First-principles data

CdBr2, sheet, -0.75% biaxial strain in its plane by DFT-r2SCAN -> ionization potential 7.6 eV
Hf$_4$PtS$_8$TeSe, isolated sheet, in-plane strain: +0.75%, biaxial by HSE06@PBE -> ionization potential 5.5 eV
SnS$_2$, isolated sheet, in-plane strain: +1.5%, biaxial by DFT-r2SCAN -> ionization potential 7.2 eV
GaAlTe$_2$, isolated sheet, in-plane strain: -1.6%, biaxial by DFT-r2SCAN (remark: doubtful) -> ionization potential 5.5 eV
Bi$_2$Te$_2$Se, isolated sheet, in-plane strain: +2.4%, biaxial by r2SCAN+D3(BJ) -> ionization potential 5.8 eV
WMoO6, sheet, +0.5% uniaxial strain along a shortest lattice vector by rev-vdW-DF2 (remark: doubtful) -> ionization potential 8.2 eV
SnBrI, isolated sheet by HSE06@PBE (remark: doubtful) -> ionization potential 6.6 eV
In2TeSe, sheet, +1% biaxial strain in its plane by DFT-PBEsol -> ionization potential 5.2 eV
GeBiSbSe$_4$, isolated sheet by DFT-PBE (remark: doubtful) -> ionization potential 5.6 eV
SnGeBi$_4$Se$_8$, isolated sheet by DFT-r2SCAN (remark: doubtful) -> ionization potential 5.8 eV
ZrAsBr, isolated sheet, uniaxially strained in-plane by +1.2%, normal to a shortest lattice vector by PW91 (remark: doubtful) -> ionization potential 5.3 eV
W$_3$S$_4$Se$_2$, isolated sheet by DFT-PBEsol (remark: doubtful) -> ionization potential 5.3 eV
BN, sheet, +2.4% uniaxial strain along a shortest lattice vector by DFT-PBE -> ionization potential 5.9 eV
In$_2$GaSe$_2$S, isolated sheet, uniaxially strained by +1.5% along a shortest lattice vector by DFT-PBEsol -> ionization potential 6.0 eV
WMo$_3$S$_8$, isolated sheet, uniaxially strained by +4.5% along a shortest lattice vector, transverse dimensions unchanged by DFT-r2SCAN -> ionization potential 5.9 eV
Bi$_2$S$_3$, isolated sheet by HSE06@PBE -> ionization potential 6.8 eV
BiSbS$_3$, isolated sheet, in-plane strain: +2.4%, biaxial by DFT-PBEsol -> ionization potential 6.3 eV
WMoTe$_4$, isolated sheet by DFT-r2SCAN -> ionization potential 4.9 eV
ZrPb$_3$S$_8$, isolated sheet by r2SCAN+rVV10 -> ionization potential 6.9 eV
InS, sheet, +0.75% biaxial strain in its plane by DFT-PBEsol -> ionization potential 6.3 eV
AgBP$_2$S$_6$, isolated sheet, in-plane strain: +0.75%, biaxial by DFT-PBE -> ionization potential 5.8 eV
BiSb$_5$Se$_3$Te$_6$, isolated sheet, uniaxially strained by +1.5% along a shortest lattice vector by PBE0@PBE -> ionization potential 5.5 eV
HfZrSn$_4$S$_{12}$, isolated sheet, uniaxially strained by +2% along a shortest lattice vector by DFT-PBE -> ionization potential 6.8 eV
Hf$_3$SnSSe$_7$, isolated sheet by MS2 -> ionization potential 5.9 eV